DFT results

r²SCAN+rVV10 gives niobium- and nitrogen-doped tetragonal Hf0.5Zr0.5O2 (space group P42/nmc) with Nb on 6.25% of the cation sites and N on 3.12% of the anion sites (stress-free, Hf15Zr15Nb2O62N2 SQS supercell, one configuration) a mean atomic charge of Nb from Bader analysis of 2.73 e, a mean atomic charge of Hf from Bader analysis of 2.73 e, a mean atomic charge of Zr from Bader analysis of 2.69 e, a mean atomic charge of O from Bader analysis of -1.35 e and a mean atomic charge of N from Bader analysis of -1.57 e.